{"compound": "MgSO₄", "space_group": "Cmcm", "system": "+3.6% [010]/[100] shear strain", "method": "HSE06@PBE", "theoretical minimum direct band gap [eV]": 7.518}
{"compound": "BaPbZr2O6", "space_group": "P4/mmm", "method": "HSE06@PBE", "theoretical minimum direct band gap [eV]": 4.864}
{"compound": "Pb₄HgSnS₆", "space_group": "P-3m1", "method": "HSE06@PBE", "theoretical minimum direct band gap [eV]": 0.707}
{"compound": "ordered WSe₀.₅Te₁.₅", "space_group": "P-3m1", "system": "at 1 GPa", "method": "HSE06@PBE", "remark": "doubtful: the step to a band edge, which was taken from another method's bands, may not hold here", "theoretical minimum direct band gap [eV]": 1.107}
{"compound": "Pb2ZrTiO6", "space_group": "I4/m", "system": "+1.6% biaxial strain in the (001) plane", "method": "LDA", "theoretical minimum direct band gap [eV]": 2.184}
{"compound": "zinc-blende BeS", "space_group": "F-43m", "system": "-0.75% uniaxial strain along [001]", "method": "GW (G₀W₀@PBE)", "theoretical minimum direct band gap [eV]": 7.275}
{"compound": "Mg₃AsH₃", "space_group": "Pm-3m", "system": "lattice fixed to that of Mg₃PH₃", "method": "GLLB-SC", "theoretical minimum direct band gap [eV]": 5.033}
{"compound": "CdHgZn2S4", "space_group": "P3m1", "system": "+3% biaxial strain in the (0001) plane", "method": "GLLB-SC", "theoretical minimum direct band gap [eV]": 1.694}